Simulation summary

NaTlO2 (space group R-3m, No. 166)
functional: r²SCAN+rVV10
density: 8.14 g/cm³
energy above competing phases: -162 meV/atom
cohesive energy: 3.56 eV/atom

Cu3GaS4 (space group Pmn21, No. 31)
functional: DFT (r2SCAN)
density: 4.49 g/cm³
energy above competing phases: 14 meV/atom
cohesive energy: 3.79 eV/atom
states at Fermi level: 0.67 per eV per atom

Ba2YV3O11 (space group P21/c, No. 14)
functional: r²SCAN+U
density: 4.48 g/cm³
energy above competing phases: 8 meV/atom

Li4Ir (space group P4/mcc, No. 124)
functional: r²SCAN+rVV10
density: 4.29 g/cm³
energy above competing phases: 99 meV/atom
cohesive energy: 2.84 eV/atom
states at Fermi level: 0.27 per eV per atom

half-Heusler ScNiBi (space group F-43m, No. 216)
functional: r²SCAN+rVV10
density: 8.77 g/cm³
energy above competing phases: -136 meV/atom
cohesive energy: 4.58 eV/atom

CaRhIn4 (space group Pmma)
functional: DFT (r2SCAN)
density: 7.24 g/cm³
energy above competing phases: -6 meV/atom
cohesive energy: 3.38 eV/atom
states at Fermi level: 0.21 per eV per atom

BiCu3Te3 (space group R-3, No. 148)
functional: r²SCAN+rVV10
density: 7.56 g/cm³
energy above competing phases: 88 meV/atom
cohesive energy: 3.26 eV/atom

CeThSi (space group I4/mmm)
functional: r²SCAN+rVV10
density: 8.73 g/cm³
energy above competing phases: -9 meV/atom
cohesive energy: 5.75 eV/atom
states at Fermi level: 1.07 per eV per atom

P4Se4 (space group P21/c, No. 14)
functional: r²SCAN+rVV10
density: 3.66 g/cm³
energy above competing phases: 47 meV/atom
cohesive energy: 3.16 eV/atom

ZnAlSbTe (space group Pmm2, No. 25)
functional: r²SCAN+rVV10
density: 4.94 g/cm³
energy above competing phases: 45 meV/atom
cohesive energy: 3.02 eV/atom

Y2PbO (space group P4/nmm, No. 129)
functional: DFT (r2SCAN)
density: 7.43 g/cm³
energy above competing phases: 21 meV/atom
cohesive energy: 5.51 eV/atom
states at Fermi level: 0.19 per eV per atom

Ca2LaTaO6 (space group Pc, No. 7)
functional: DFT (r2SCAN)
density: 6.04 g/cm³
energy above competing phases: -9 meV/atom
cohesive energy: 6.76 eV/atom

La2MoO6 (space group I41/acd, No. 142)
functional: r²SCAN+rVV10
density: 5.85 g/cm³
energy above competing phases: -51 meV/atom
cohesive energy: 6.73 eV/atom

In8Mo(PF6)7F6 (space group P-1, No. 2)
functional: DFT (r2SCAN)
density: 3.65 g/cm³
energy above competing phases: 74 meV/atom
cohesive energy: 4.03 eV/atom

CsPrHgSe3 (space group Cmcm, No. 63)
functional: r²SCAN+rVV10
density: 6.04 g/cm³
energy above competing phases: -14 meV/atom
expt.: density = 6.153 g/cm³ (orthorhombic, 153 K, calculated from X-ray cell)

BiInS2 (space group P-1)
functional: DFT (r2SCAN)
density: 5.86 g/cm³
energy above competing phases: 125 meV/atom
cohesive energy: 3.09 eV/atom